Simulation summary

r2SCAN+U run on monoclinic Ba3CuRu2O9 (barium copper ruthenium oxide) (No. 12) finished: volume per atom = 13.1 Å³/atom
HSE06 hybrid DFT run on Pb2CeCl8 (C2/m) finished: theoretical min. direct gap = 2.49 eV, theoretical band-gap energy (incl. SOC) = 2.34 eV, theoretical lowest direct bandgap including spin-orbit interaction = 2.38 eV
r2SCAN meta-GGA run on Ag(AsF6)F (Imma) finished: C44 = 7.7 GPa, C55 = 4.7 GPa, C66 = 1.9 GPa
r2SCAN meta-GGA run on B2 PrCd finished: lightness in the CIE L*a*b* color space = 78, colour parameter a* = 0.00, colour coordinate b* = 5, C* value in CIELAB color space = 5
r2SCAN meta-GGA run on orthorhombic intermetallic TiNiRuPt (No. 47) finished: unscreened free-carrier plasma energy ħω_p = 4.71 eV, lowest principal unscreened plasma frequency = 4.04 eV, first (lowest) plasmon energy = 22.46 eV, solar energy absorption of an opaque layer = 36 %, visible transmittance T_vis at a film thickness of 10 nm = 8 %, width of the hyperbolic region = 0.00 eV
r2SCAN meta-GGA run on Y3Mg3IrPtCu (P-6) finished: average Bader charge of Y = 1.60 e, average Bader charge of Mg = 1.36 e, average Bader charge of Ir = -3.14 e, average Bader charge of Pt = -2.75 e, average Bader charge of Cu = -3.01 e
r2SCAN meta-GGA run on Sc5NiIn2 (Pbam) finished: average volume of scandium atoms by Bader partitioning = 13.7 Å^3, average volume of nickel atoms by Bader partitioning = 30.6 Å^3, average volume of indium atoms by Bader partitioning = 36.4 Å^3
r2SCAN meta-GGA run on Mg3Pd2Pt (P-3m1) finished: density of electronic states at ε_F = 0.33 per eV per atom